When monoclinic BaAl2ZrO6 (P21/c) (+1.2% (001) biaxial strain) is calculated with DFT (PBEsol) (remark: doubtful), the hole mass (harmonic mean over directions) is 1.687 m_e.
We ran PBEsol+DMFT on tetragonal FeCo3Ni12 (P4/mmm) and found that its calculated band gap is 0.00 eV.
When In2VAsO8 (I-4) is calculated with CHGNet 0.3.0 (machine-learned potential), the elastic constant C44 is 22.69 GPa, the Poisson's ratio (Hill average) is 0.378, the longitudinal speed of sound in a polycrystal is 5.342 km/s, the transverse speed of sound in a polycrystal is 2.368 km/s and the elastic Debye temperature is 353.4 K.
When orthorhombic ordered Sc2Se0.5Te2.5 (Imm2) is calculated with DFT (PBEsol), the volume is 26.5 Å³ per atom.
We ran r2SCAN-L on orthorhombic In3AlN2P2 (Pmm2) and found that its volume is 18.8 Å³ per atom.
We ran LAK on tetragonal Nb3Si2 (P4/mbm) and found that its density of states within about 0.2 eV of the Fermi level is 0.612 states/eV per atom.
We ran AM05 on tetragonal Cs2CdTiO4 (I-4) and found that its electron effective mass is 0.59 electron masses.
When NaCl-type LuBi (uniaxial strain ε = -1.5% along [001]) is calculated with r2SCAN meta-GGA, the density of states within about 0.2 eV of the Fermi level is 0.115 states/eV per atom, the energy relative to the unstrained cell is 3.482 meV/atom and the uniaxial stress, positive in tension is -2.291 GPa.
When monoclinic Fe2Pd8Pt (C2/m) is calculated with EAM (force field), the lowest optical phonon at the zone centre (negative if imaginary) is 88.55 cm⁻¹.
We ran optPBE-vdW on Ti2WAl (P4/mmm) and found that its formation energy is -0.29 eV per atom.
When orthorhombic Rb2SiSb2 (Ibam) is calculated with HSE06 hybrid DFT, the calculated smallest direct gap is 1.434 eV, the shear modulus (Hill average) is 8.11 GPa, the Young's modulus (Hill average) is 20.86 GPa, the Poisson's ratio (Hill average) is 0.286, the longitudinal speed of sound in a polycrystal is 2.700 km/s and the transverse speed of sound in a polycrystal is 1.478 km/s.
We ran DFT (PBEsol) on monoclinic ordered Al2S0.5Se2.5 (C2/m) and found that its volume is 20.3 Å³ per atom.